| crystal | space group | functional | result |
|---|---|---|---|
| ThZr4 | I4/m | the Boltzmann equation for a metal (on r2SCAN's electron-phonon coupling, with PBEsol's spin-orbit correction) | electron mean free path λ at 300 K (r2SCAN, with any SOC correction) 1.6 nm; phonon contribution to the electrical resistivity at 300 K at the r2SCAN level, with any spin-orbit coupling (SOC) correction included 87.08 μΩ cm; line resistivity at 8 nm linewidth and 300 K (square cross-section, r2SCAN with any spin-orbit coupling correction) 95.2 μΩ cm; Drude scattering time τ at 300 K 4.4 fs; r2SCAN electrical resistivity anisotropy ratio (max/min, including any SOC correction) 1.09; phonon-limited resistivity at 300 K along the most conductive direction (r2SCAN, with any spin-orbit correction) 82.43 μΩ cm |
| V6Mo | R-3 | phonons alone in r2SCAN, at 300 K | electron mean free path λ at 300 K (r2SCAN, with any SOC correction) 2.2 nm; phonon contribution to the electrical resistivity at 300 K at the r2SCAN level, with any spin-orbit coupling (SOC) correction included 31.97 μΩ cm |
| KTlBi | C2/m | the Boltzmann equation for a metal (on r2SCAN's electron-phonon coupling, with PBEsol's spin-orbit correction) | electron mean free path λ at 300 K (r2SCAN, with any SOC correction) 2.4 nm; intrinsic (phonon-limited) resistivity ρ at 300 K 232.18 μΩ cm; line resistivity at 8 nm linewidth and 300 K (square cross-section, r2SCAN with any spin-orbit coupling correction) 251.2 μΩ cm; Drude relaxation time at 300 K (r2SCAN, with any spin-orbit correction) 5.3 fs; r2SCAN electrical resistivity anisotropy ratio (max/min, including any SOC correction) 3.30; phonon-limited resistivity at 300 K along the most conductive direction (r2SCAN, with any spin-orbit correction) 162.24 μΩ cm |
| HfAs | P213 | the Boltzmann equation for a metal (on r2SCAN's electron-phonon coupling, with PBEsol's spin-orbit correction) | electron mean free path λ at 300 K (r2SCAN, with any SOC correction) 7.7 nm; phonon contribution to the electrical resistivity at 300 K at the r2SCAN level, with any spin-orbit coupling (SOC) correction included 22.42 μΩ cm; line resistivity at 8 nm linewidth and 300 K (square cross-section, r2SCAN with any spin-orbit coupling correction) 37.3 μΩ cm; Drude relaxation time at 300 K (r2SCAN, with any spin-orbit correction) 11.6 fs; r2SCAN electrical resistivity anisotropy ratio (max/min, including any SOC correction) 1.00; phonon-limited resistivity at 300 K along the most conductive direction (r2SCAN, with any spin-orbit correction) 22.42 μΩ cm |